DFT results

When an O atom (bonded to 3 In; 3.28 Å from the defect) at an O vacancy holding one H (charge -1; as H on metal; the missing O was bonded to 1 In, 1 Ga and 1 Zn; nearest metals In at 1.6 Å, Ga at 1.7 Å, Zn at 2.5 Å, Zn at 2.7 Å and Ga at 3.7 Å) in non-crystalline InGaZnO4 is calculated with DFT-r2SCAN (remark: not checked against measurements; a learned potential made the glass; metals trap two of the electrons, and in HSE06 such forms are almost never as stable as charge +1; without the cell's charged background, about 0.2 eV higher per unit of positive charge; with the core hole its sign may differ), the O 1s BE shift (initial state only) vs. mean O BE of the defect-free film is -0.20 eV and the initial-state contribution to the O 1s binding energy shift, referenced to the same atom with no defect present is -0.16 eV.